DFT results

crystal; space group; theory; remark; net magnetic moment [μB per atom]
PdBrCl; P3m1; r²SCAN+rVV10; -; 0.00
W3Fe2SiC3; Amm2; r2SCAN meta-GGA; -; 0.00
beta-ZrNBr; -; r²SCAN+D3; -; 0.00
Li2VCl4; Cmmm; DFT (PBE); -; 0.00
Mn3FeO4; P222; r²SCAN+U; the magnetic order is undecided; 0.12
CsLiZnCl4; I-4; r²SCANh; -; 0.00
PuAsSe; P4/nmm; r2SCAN meta-GGA; -; 0.00
Sm3MnPO3Te; P4/nmm; r2SCAN meta-GGA; 4f moments left out; 0.00